Calculated properties

[DFT (PBE)] SrMgZnN2 (P2/c), 2 + 2 superlattice: mean separation ⟨d⟩ between magnesium and its 4 closest neighbors = 2.172 Å, mean separation ⟨d⟩ between zinc and its 4 closest neighbors = 2.188 Å